{"compound": "Si(100)-(2×1):H with one H bonded to each Si of every dimer", "system": "band of the antisymmetric deformation of CH3 bonded to C (2 modes per cell) at the reacting site after the step Si-H* + Si(nPr)Cl3 → Si-Si(nPr)Cl2* + HCl, 1.2 nm² cell", "method": "r2SCAN+rVV10", "remark": "not checked against measurements; this method's intensities are noisy on Si and Ge, and weak ones by twofold or more; the product may have lower forms", "out-of-plane IR intensity per cell [km/mol]": 4.7}
{"compound": "hydroxylated (101) face of α-cristobalite SiO2 with 4.9 OH nm⁻² present as single silanols", "system": "band of the bend of OH bonded to Si (the lower in wavenumber of 2 such; one mode per cell) at the reacting site after the step O-SiH3* + H2O → O-SiH2(OH)* + H2 (earlier: SiH3(NiPr2) binds at O-H and loses NiPr2 as HNiPr2), 1.6 nm² cell", "method": "rev-vdW-DF2", "remark": "not checked against measurements; the product may have lower forms", "out-of-plane IR intensity per cell [km/mol]": 21}
{"compound": "hydroxylated α-Al2O3(0001), with 15.3 bridging OH per nm²", "system": "band of the bend of OH bonded to two Al and Hf (the lower in wavenumber of 2 such; 2 modes per cell) at the reacting site before the step O-H* + O-HfCl3* → (O)2HfCl2* + HCl (earlier: HfCl4 binds at O-H and loses Cl as HCl), 1.4 nm² cell", "method": "rev-vdW-DF2", "remark": "not checked against measurements", "out-of-plane IR intensity per cell [km/mol]": 5.5}
{"compound": "β-Si3N4(0001) with 6.0 NH2 and 6.0 NH per nm²", "system": "band of the antisymmetric N-H stretch of hydrogen-bonded NH2 bonded to Si (one mode per cell) at the reacting site after the step N-H* + Hf(MeCp)2Me(OMe) → N-Hf(MeCp)2(OMe)* + CH4, 1.5 nm² cell", "method": "PBEsol", "remark": "not checked against measurements; the product may have lower forms", "out-of-plane IR intensity per cell [km/mol]": 6.0}